Computed values

Task: estimate the r2SCAN result for ZnGa2SnN4 (space group Pmn21).
Answer: rigidity modulus 90 GPa and Young's modulus 229 GPa

Task: estimate the r2SCAN result for CeMnFeB6 (space group Pbam).
Answer: rigidity modulus 162.3 GPa and Young's modulus 377 GPa

Q: What does r2SCAN+U give for monoclinic Ti2Mg6O9 (space group No. 12)?
A: The rigidity modulus is 117 GPa and the Young's modulus is 284 GPa.

Task: estimate the r2SCAN+U result for monoclinic Co2Fe2VO10P (space group No. 5).
Answer: rigidity modulus 62 GPa and Young's modulus 161 GPa

Task: estimate the r2SCAN result for MoFeGe (space group Pnma).
Answer: rigidity modulus 61 GPa and Young's modulus 164 GPa

Q: What does r2SCAN+rVV10 give for AgCd2AlTe4 (space group I-42m)?
A: The rigidity modulus is 15 GPa and the Young's modulus is 41 GPa.

Task: estimate the r2SCAN+rVV10 result for Sc2O2(SeO3) (space group P-1).
Answer: rigidity modulus 38 GPa and Young's modulus 92 GPa

Task: estimate the r2SCAN result for orthorhombic Ta3LiN4 (space group No. 51).
Answer: rigidity modulus 207 GPa and Young's modulus 502 GPa

Q: What does r2SCAN+U give for trigonal Rh5AlFeCu5O13 (space group No. 156)?
A: The rigidity modulus is 51 GPa and the Young's modulus is 141 GPa.

Q: What does r2SCAN give for Cr3Co7Ga6 (space group R-3m)?
A: The rigidity modulus is 98 GPa and the Young's modulus is 247 GPa.

Q: What does r2SCAN give for cubic Fe4TiZr (space group No. 216)?
A: The rigidity modulus is 86 GPa and the Young's modulus is 214 GPa.

Task: estimate the r2SCAN result for monoclinic Al2Co (space group No. 12).
Answer: rigidity modulus 81 GPa and Young's modulus 204 GPa